compound, space group, functional, remark, ΔE_mix vs. P4̄3n Ag₃AsO₄ and P4̄3n Ag₃SbO₄ [meV atom⁻¹]
cubic Ag₆SbAsO₈, "P23, no. 195", PBEsol+D3(BJ), doubtful: it includes the strain energy of another functional's geometry, 4.634